Computed values

[r2SCAN] trigonal silicon dioxide (space group P3121), α-quartz phase, tensile loading in the [10-11] direction, remaining stresses relaxed to zero (remark: the indices depend on the axes' setting, which may be turned 180° about c from the usual one): transverse strain (perpendicular to the load and to [-12-10], at 1% tensile strain) = -0.1 %, transverse strain (perpendicular to the load and to [-12-10], at 2.5% tensile strain) = -0.2 %, transverse strain (perpendicular to the load and to [-12-10], at 5% tensile strain) = -0.5 %, transverse strain (perpendicular to the load and to [-12-10], at 7.5% tensile strain) = -1.5 %, transverse strain (perpendicular to the load and to [-12-10], at 8.8% tensile strain) = -2.1 %, transverse strain (perpendicular to the load and to [-12-10], at 10% tensile strain) = -2.6 %
[r2SCAN] hexagonal tantalum mononitride (space group P-6m2), structure type WC, [2-1-10] tensile test with a constant 2 GPa equal triaxial tensile prestress, otherwise relaxed, stress and strain zeroed after prestressing: transverse strain (along [0001], at 30% tensile strain) = -3.0 %